{"formula": "an O vacancy near the interface of amorphous SiO2 on β-Ga2O3(-201)", "case": "1.7 Å into the β-Ga2O3 from interface 1, at a site bonded to 3 Ga", "xc": "DFT-HSE06", "remark": "one site in one model; a metastable level; this method missed its lab check", "ε(+1/0) − E_VBM(β-Ga2O3) [eV]": 2.84, "transition level below conduction band of β-Ga2O3 (+1/0) [eV]": 1.35, "ε(+1/0) − E_VBM, a-SiO2 [eV]": 3.69, "thermodynamic transition level (+1/0), energy below the conduction band minimum of amorphous SiO2 [eV]": 3.78}
{"formula": "Sn on Ga's site near the interface of amorphous Al2O3 on β-Ga2O3(-201)", "case": "0.5 Å into the β-Ga2O3 from interface 1", "xc": "HISS", "remark": "one site in one model; one charge is only metastable; the same calculation in HSE06 missed its lab check", "ε(+1/0) − E_VBM(β-Ga2O3) [eV]": 5.48}